First-principles data

r2SCAN run on monoclinic CaCl₅Ti (C2/c, #15) (remark: doubtful) finished: mean electron effective mass = 3.42 electron masses
rSCAN run on orthorhombic Al₃InP₃Sb (Pmm2, #25), +1% uniaxial deformation along [001] finished: mean electron effective mass = 0.30 electron masses